Computed values

Compound; Space group; Case; Functional; Volume [Å3/atom]
Hf3Zr2O10; R-3m; at 16 GPa; DFT-PBEsol; 10
ordered Ge0.75Si0.25; P63mc, hexagonal; -; DFT-PBE; 23